{"compound": "Au₃Zn", "space_group": "I4/mmm", "method": "PET-OMAD-S (machine-learned potential)", "remark": "doubtful: the cell is unstable against strain in DFT", "C11 [GPa]": 150.7, "C12 [GPa]": 165.3, "C13 [GPa]": 134.6, "C33 [GPa]": 181.2, "C44 [GPa]": 23.59}
{"compound": "Hf₂Mg₂Pd", "space_group": "I4/mmm", "method": "HSE", "remark": "doubtful: the k-mesh, or the interpolation on it, may be too coarse", "C11 [GPa]": 75.76, "C12 [GPa]": 95.60}
{"compound": "Ba3OTe2", "space_group": "P-3m1", "method": "MACE-MPA-0 (machine-learned potential)", "remark": "doubtful: the cell is unstable against strain in DFT", "C11 [GPa]": 38.71, "C12 [GPa]": 39.78, "C13 [GPa]": 22.88, "C33 [GPa]": 51.49, "C44 [GPa]": 24.67}
{"compound": "Ba2Ni3", "space_group": "P-3m1", "method": "PET-OMat-S (machine-learned potential)", "C11 [GPa]": 89.36, "C12 [GPa]": 29.45, "C13 [GPa]": 0.01, "C33 [GPa]": -0.36, "C44 [GPa]": -0.46}
{"compound": "NbSn₂Ta₂", "space_group": "P4/mbm", "method": "PET-OMAD-S (machine-learned potential)", "remark": "doubtful: the cell is unstable against strain in DFT", "C11 [GPa]": -84.47, "C12 [GPa]": 435.0, "C13 [GPa]": 120.4, "C33 [GPa]": 198.7, "C44 [GPa]": 90.90}
{"compound": "NaAcSbH", "space_group": "P-6m2", "method": "SevenNet-l3i5+D3(BJ) (machine-learned potential)", "C11 [GPa]": 85.83, "C12 [GPa]": 46.99, "C13 [GPa]": 36.16, "C33 [GPa]": 102.1, "C44 [GPa]": 28.84}
{"compound": "SrPbN2", "space_group": "I-42d", "method": "GGA-PBEsol", "remark": "doubtful: the cell is unstable against strain in DFT", "C11 [GPa]": 192.5, "C12 [GPa]": 63.05, "C13 [GPa]": 57.49, "C33 [GPa]": 58.33, "C44 [GPa]": 34.45}
{"compound": "Al₂WZn", "space_group": "I-4m2", "method": "SevenNet-0 (machine-learned potential)", "C11 [GPa]": 167.3, "C12 [GPa]": 192.3, "C13 [GPa]": 149.8, "C33 [GPa]": 265.6, "C44 [GPa]": 50.16}
{"compound": "YOsH6", "space_group": "R-3m", "method": "MACE-MPA-0 (machine-learned potential)", "remark": "doubtful: it relaxed to a cell whose proportions differ from the given one's by over 8%", "C11 [GPa]": 147.8, "C12 [GPa]": 64.71, "C13 [GPa]": 69.56, "C33 [GPa]": 120.4, "C44 [GPa]": -7.42}
{"compound": "CoNiP", "space_group": "P4/nmm", "method": "SevenNet-0 (machine-learned potential)", "C11 [GPa]": 260.8, "C12 [GPa]": 166.5, "C13 [GPa]": 188.9, "C33 [GPa]": 396.7, "C44 [GPa]": -20.41}
{"compound": "InLaS₂", "space_group": "R-3m", "method": "PET-MAD-S 1.6 (machine-learned potential)", "C11 [GPa]": 50.87, "C12 [GPa]": 12.31, "C13 [GPa]": 19.92, "C33 [GPa]": 116.8, "C44 [GPa]": -6.18}
{"compound": "AgPt₂Sc", "space_group": "P4/mmm", "method": "GGA-PBEsol", "remark": "doubtful: the cell is unstable against strain in DFT", "C11 [GPa]": 172.5, "C12 [GPa]": 188.3, "C13 [GPa]": 132.4, "C33 [GPa]": 268.7, "C44 [GPa]": 78.59}
{"compound": "BrCsF₂", "space_group": "P6₃/mmc", "method": "PET-MAD-S 1.6 (machine-learned potential)", "C11 [GPa]": 23.21, "C12 [GPa]": 14.73, "C13 [GPa]": 12.58, "C33 [GPa]": 13.38, "C44 [GPa]": -2.35}
{"compound": "NiPdSn", "space_group": "P4/nmm", "method": "PET-OMat-S (machine-learned potential)", "remark": "doubtful: the cell is unstable against strain in DFT", "C11 [GPa]": 140.1, "C12 [GPa]": 122.4, "C13 [GPa]": 112.3, "C33 [GPa]": 191.7, "C44 [GPa]": -32.54}
{"compound": "CaIr₂La", "space_group": "Fm-3m", "method": "GGA-PBEsol", "remark": "doubtful: the cell is unstable against strain in DFT", "C11 [GPa]": 92.73, "C12 [GPa]": 114.4, "C44 [GPa]": 42.04}
{"compound": "CuSbSn", "space_group": "P3m1", "method": "SevenNet-l3i5 (machine-learned potential)", "remark": "doubtful: it relaxed to a cell whose proportions differ from the given one's by over 8%", "C11 [GPa]": 45.95, "C12 [GPa]": 31.95, "C13 [GPa]": 22.74, "C33 [GPa]": 48.71, "C44 [GPa]": -4.01}